According to HISS, an O vacancy near the interface of amorphous HfO₂ on monolayer WSe₂ (3.5 Å into the amorphous HfO2 from interface 2, at a site bonded to 4 Hf) (remark: one site in one model; shallow levels aren't counted; a lower structure may be missing) has a thermodynamically stable charge state over the entire 1L-WSe₂ band gap of 2 e.